Computed values

Calculations on Sr4CaO5 (space group I4/m) with DFT-HSE06 yield a computed smallest direct gap of 4.98 eV and a computed energy gap including spin-orbit interaction of 4.86 eV.
Calculations on Ti3SnO8 (space group P2) with r2SCAN+rVV10 yield a ΔH_f of -3.0 eV/atom.